Calculated properties

C$_{5}$Ge$_{3}$ (P$\bar{4}$3m), Si atom occupying a Ge lattice site (Si$_\text{Ge}$), 1 in 24 | DFT (LDA) (remark: doubtful: it includes the strain energy of another functional's geometry) | substitution energy -1.36 eV